Calculated properties

With RPBE//r2SCAN+rVV10, we obtain for the reaction Sb (adatom) + P (top layer) → Sb (top layer) + P (adatom) (incorporation of an adatom) on pristine InP(110) (A_cell = 1.47 nm²) (remark: not checked against measurements; includes a rearrangement of the surface) an incorporation energy (negative if favourable) of 0.36 eV.

Calculations on the reaction Sb (adatom) + As (top layer) → Sb (top layer) + As (adatom) (incorporation of an adatom) on clean GaAs(110) (1.35 nm² cell) with RPBE//r2SCAN+rVV10 (remark: not checked against measurements) yield an incorporation energy (negative if favourable) of 0.23 eV.

Calculations on the reaction Sc (adatom) + Al (top layer) → Sc (top layer) + Al (adatom) (incorporation of an adatom) on clean (10-10) surface of AlN (in-plane supercell area 1.23 nm²) with rev-vdW-DF2//r2SCAN+rVV10 (remark: not checked against measurements) yield an incorporation energy (negative if favourable) of -0.54 eV.

Calculations on the reaction Bi (adatom) + Si (top layer) → Bi (top layer) + Si (adatom) (incorporation of an adatom) on clean Si(001)-2×1, strained by −1.5% in its plane (2.29 nm² cell) with HSE06-D3(BJ)//r2SCAN+rVV10 (remark: not checked against measurements) yield an incorporation energy (negative if favourable) of -0.22 eV.